- dissociative attachment of a free electron to POF3 (gas phase, products POF2⁻ and F): r²SCAN-D4//ωB97X-D3(BJ) (remark: not checked against measurements) reaction threshold energy from thermochemistry at 0 K 2.87 eV
- e + IrCl → Ir+ + Cl- + e (ion-pair production, gas phase): CCSD(T)//ωB97X-D3(BJ) (remark: not checked against measurements; a ground state's spin is unsure) reaction threshold energy from thermochemistry at 0 K 8.60 eV
- gas-phase dissociative ionization e⁻ + ZnCpCl → ZnCp⁺ + Cl + 2 e⁻: PBE0-D3(BJ)//ωB97X-D3(BJ) (remark: not checked against measurements) reaction threshold energy from thermochemistry at 0 K 11.87 eV
- gas-phase ion-pair formation e⁻ + Ru(acac)(CO) → Ru(CO)⁺ + acac⁻ + e⁻, acac: acetylacetonato: B2GP-PLYP-D3(BJ)//ωB97X-D3(BJ) (remark: not checked against measurements) reaction threshold energy from thermochemistry at 0 K 8.77 eV
- gas-phase dissociative electron attachment e⁻ + AsH2(OEt) → AsH(OEt)⁻ + H: r²SCAN-D4//ωB97X-D3(BJ) (remark: not checked against measurements) reaction threshold energy from thermochemistry at 0 K 1.93 eV
- gas-phase dissociative electron attachment e⁻ + InBr3(SMe2) → InBr2(SMe2)⁻ + Br: B2GP-PLYP-D3(BJ)//ωB97X-D3(BJ) (remark: not checked against measurements) reaction threshold energy from thermochemistry at 0 K 0.54 eV
- gas-phase EI fragmentation SiOF + e⁻ → [SiO]⁺ + F + 2e⁻: ωB97M-V//ωB97X-D3(BJ) (remark: not checked against measurements) reaction threshold energy from thermochemistry at 0 K 14.97 eV
- gas-phase ion-pair formation e⁻ + GeCl2(PMe3) → GeCl2⁻ + PMe3⁺ + e⁻: ωB97M-V//ωB97X-D3(BJ) (remark: not checked against measurements) reaction threshold energy from thermochemistry at 0 K 7.44 eV
- electron-impact ion-pair formation from gas-phase SiCl(OH) giving Si(OH)⁺ and Cl⁻: B2GP-PLYP-D3(BJ)//ωB97X-D3(BJ) (remark: not checked against measurements) reaction threshold energy from thermochemistry at 0 K 7.65 eV
- gas-phase dissociative electron attachment e⁻ + GaMe2(OPh) → GaMe2 + OPh⁻: r²SCAN-D4//ωB97X-D3(BJ) (remark: not checked against measurements) reaction threshold energy from thermochemistry at 0 K 1.15 eV
- gas-phase dissociative ionization e⁻ + n-C5H12 → CH3CHCH2CH2CH3 + H⁺ + 2 e⁻, parent molecule: pentane: ωB97M-V//ωB97X-D3(BJ) reaction threshold energy from thermochemistry at 0 K 17.61 eV
- production of OH⁻ plus SeO(OH) by dissociative attachment of a free electron to vapor-phase SeO(OH)2: PBE0-D3(BJ)//ωB97X-D3(BJ) (remark: not checked against measurements) reaction threshold energy from thermochemistry at 0 K 1.18 eV